compound	symmetry	functional	a [Å]	mass density [g/cm3]	average nearest-neighbour interatomic distance [Å]	mean separation ⟨d⟩ between silicon and its 4 closest neighbors [Å]
zincblende Si0.5Ge0.5	F-43m, No. 216	DFT-PBEsol	5.536	3.943	2.397	2.397